Simulation summary

* Sc2RePt3Si4 (space group P-4m2, No. 115): r2SCAN formation energy -0.91 eV per atom
* Zr2Rh4FeNi (space group Cmmm, No. 65): MACE-MPA-0 (machine-learned potential) bulk modulus 186 GPa
* MgCu2HfTe4 (space group I-42m, No. 121): r2SCAN elastic constant C33 66.24 GPa, elastic constant C44 15.26 GPa, Poisson's ratio (Hill average) 0.371, longitudinal speed of sound in a polycrystal 3.402 km/s, transverse speed of sound in a polycrystal 1.541 km/s, elastic Debye temperature 166.8 K
* Rb3CrTe4 (space group I-43m): SevenNet-l3i5 (machine-learned potential) lowest optical phonon at the zone centre (negative if imaginary) 12.47 cm⁻¹
* Ba6CdAu (space group I4/mmm, No. 139): PBEsol density of states within about 0.2 eV of the Fermi level 1.178 states/eV per atom
* Zr2PdNi3Al2 (space group P3m1, No. 156): PBEsol volume 14.9 Å³ per atom
* HgMnBr6 (space group C2/m, No. 12): SCAN+rVV10 computed band gap 0.33 eV
* ScTaRu (space group Pmmm, No. 47): PET-OMat-S (machine-learned potential) shear modulus (Hill average) 74.71 GPa, Young's modulus (Hill average) 192.7 GPa, Poisson's ratio (Hill average) 0.290, longitudinal speed of sound in a polycrystal 4.929 km/s, transverse speed of sound in a polycrystal 2.683 km/s, elastic Debye temperature 343.6 K